Task: estimate the DFT-LDA result for intermetallic V2Pt3 [Immm, No. 71] (at 6 GPa).
Answer: density of electronic states g(E) within roughly 0.2 eV on either side of the Fermi level 0.817 states/eV per atom

Q: What does DFT (r2SCAN) give for ordered NiGe0.4Si0.6 [P2/m, No. 10] (at 4.5 GPa)?
A: The density of electronic states g(E) within roughly 0.2 eV on either side of the Fermi level is 0.368 states/eV per atom.

Q: What does DFT (PBEsol) give for AlB4Sb3As2 [R3m, No. 160] (uniaxially strained by +2.25% along [11-20]) (remark: doubtful: the cells may differ in a second way, such as a distortion that only some of them made, so their differences needn't come from the stated change)?
A: The density of electronic states g(E) within roughly 0.2 eV on either side of the Fermi level is 0.245 states/eV per atom, the strain energy Es is 3.462 meV/atom and the uniaxial normal stress (compression negative) is 3.304 GPa.

Task: estimate the hybrid DFT (HSE06) result for intermetallic Ce2Pt4ZnSn3 [P-4m2, No. 115].
Answer: density of electronic states g(E) within roughly 0.2 eV on either side of the Fermi level 0.401 states/eV per atom, near-EF spin polarization -1.26 % and largest atomic spin magnetic moment 0.994 μB

Q: What does HSEsol+SOC give for ZrTaN2 [Pmma]?
A: The density of electronic states g(E) within roughly 0.2 eV on either side of the Fermi level is 0.282 states/eV per atom.

Task: estimate the AM05 result for magnesium copper zinc selenide (MgCuZn2Se4) [I-42m, No. 121] (uniaxially strained by -2% along [100]) (remark: doubtful: the average over energy may be far from the value at the Fermi level itself, and can even change the other way).
Answer: density of electronic states g(E) within roughly 0.2 eV on either side of the Fermi level 0.625 states/eV per atom

Task: estimate the GFN1-xTB (tight binding) result for platinum molybdenum sulfide (PtMoS4) [C2/m, No. 12] (remark: doubtful: it relaxed to a cell whose proportions differ from the given one's by over 8%).
Answer: density of electronic states g(E) within roughly 0.2 eV on either side of the Fermi level 0.657 states/eV per atom

Q: What does AM05 give for columbium?
A: The density of electronic states g(E) within roughly 0.2 eV on either side of the Fermi level is 1.555 states/eV per atom and the average Fermi velocity is 5.511 10⁵ m/s.

Task: estimate the DFT (PBEsol) result for intermetallic BaCa2Cu2In2 [R-3m, No. 166].
Answer: density of electronic states g(E) within roughly 0.2 eV on either side of the Fermi level 0.821 states/eV per atom

Q: What does DFT-LDA give for intermetallic Ir4AgGa3 [P4/mmm, No. 123] (remark: doubtful)?
A: The density of electronic states g(E) within roughly 0.2 eV on either side of the Fermi level is 0.348 states/eV per atom.

Task: estimate the DFT (r2SCAN) result for SiGe2C [P3m1, No. 156].
Answer: density of electronic states g(E) within roughly 0.2 eV on either side of the Fermi level 0.248 states/eV per atom

Q: What does SCAN give for intermetallic MgScPt2Ga2 [P-3m1, No. 164]?
A: The density of electronic states g(E) within roughly 0.2 eV on either side of the Fermi level is 0.407 states/eV per atom.

Q: What does hybrid DFT (HSE06) give for intermetallic PtSn4 [Ccce, No. 68] (uniaxially strained by +0.5% along [100])?
A: The density of electronic states g(E) within roughly 0.2 eV on either side of the Fermi level is 0.235 states/eV per atom, the strain energy Es is 0.221 meV/atom and the uniaxial normal stress (compression negative) is 0.619 GPa.

Task: estimate the DFT (PBEsol) result for Fe7Pt [Cmmm] (-1% biaxial strain in the (010) plane).
Answer: density of electronic states g(E) within roughly 0.2 eV on either side of the Fermi level 0.924 states/eV per atom, near-EF spin polarization 13.49 %, largest atomic spin magnetic moment 2.548 μB and average in-plane stress (tensile positive) -4.434 GPa

Q: What does hybrid DFT (HSE06) give for hafnium chromium nitride (HfCrN) [P4/nmm, No. 129]?
A: The density of electronic states g(E) within roughly 0.2 eV on either side of the Fermi level is 0.330 states/eV per atom, the isotropic shear modulus μ (Hill approximation) is 124.7 GPa, the VRH-averaged elastic modulus E is 324.1 GPa, the elastic stiffness constant C11 is 553.0 GPa, the elastic stiffness constant C12 is 183.6 GPa and the elastic stiffness constant C13 is 135.7 GPa.

Task: estimate the WC result for barium ruthenium lead sulfide (Ba2RuPbS6) [P4/mmm, No. 123] (at 4 GPa).
Answer: density of electronic states g(E) within roughly 0.2 eV on either side of the Fermi level 0.593 states/eV per atom and largest atomic spin magnetic moment 1.718 μB